At the r2SCAN with HSE06 band edges level, HfGe deposited on InAlAs2(110) (remark: this method failed its lab check) shows an electron Schottky barrier of 0.36 eV.

According to r2SCAN+rVV10 with HSE06 band edges, the rhombohedral Ni3S2(10-11)/orthorhombic BiInO3(110) interface (remark: this method failed a lab check: a barrier's change between two metals on one substrate) has an electron Schottky barrier of 1.39 eV.

According to r2SCAN+rVV10 with HSE06 band edges, the orthorhombic Pd3S(001)/cubic PbTe(110) interface (remark: this method failed a lab check: a barrier's change between two metals on one substrate) has an electron Schottky barrier of 0.08 eV and a hole Schottky barrier of 0.12 eV.

According to r2SCAN with hybrid band edges, amorphous Hf0.9Si0.1O1.45N0.36 on 4H-SiC (remark: a learned potential made the glass; this method failed a lab check: barrier for electrons) has a conduction band discontinuity (barrier for electrons) of 0.575 eV.

At the r2SCAN with HSE06 band edges level, PtSn4 deposited on GaAs(110) (remark: this method failed its lab check) shows an electron Schottky barrier of 0.88 eV and a hole Schottky barrier of 0.34 eV.

According to r2SCAN+rVV10 with HSE06 band edges, P63/mmc CuS(0001) on P-3m1 Ge2Sb2Te5(0001) (remark: this method failed a lab check: a barrier's change between two metals on one substrate) has an electron Schottky barrier of 0.33 eV and a hole Schottky barrier of -0.03 eV.

At the r2SCAN+rVV10 with HSE06 band edges level, Cmcm NbB(111) on Pnnm FeSe2(010) (remark: this method failed a lab check: a barrier's change between two metals on one substrate) shows an electron Schottky barrier of 0.82 eV and a hole Schottky barrier of 0.73 eV.

According to r2SCAN+rVV10 with HSE06 band edges, monolayer BiOBr on Nb(100) (remark: the sheet didn't stay whole; this method failed a lab check: a barrier's change between two contacts, against spectra) has an electron Schottky barrier of -0.867 eV.

At the r2SCAN+rVV10 with HSE06 band edges level, Ir(001)/orthorhombic perovskite-structured LaInO3(010) shows an electron Schottky barrier of 1.73 eV.

At the r2SCAN+rVV10 with HSE06 band edges level, Fm-3m ThN(100) on Pnma CsPbBr3(010) (remark: this method failed a lab check: a barrier's change between two metals on one substrate) shows an electron Schottky barrier of 0.64 eV.

At the r2SCAN+rVV10 with HSE06 band edges level, the CsCl-type TmTl(100)/monoclinic Ga2O3(100) interface (remark: this method failed a lab check: a barrier's change between two metals on one substrate; 4f levels left out) shows an electron Schottky barrier of 0.02 eV.

At the r2SCAN+rVV10 with HSE06 band edges level, the tetragonal MoSi2(001)/cubic PbS(100) interface (remark: this method failed a lab check: a barrier's change between two metals on one substrate) shows an electron Schottky barrier of 0.06 eV.